{"formula": "orthorhombic LiMgVO4", "sg": "Cmcm, orthorhombic", "case": "(011) slab", "xc": "r2SCAN+rVV10", "surface energy γ [J m-2]": 0.99}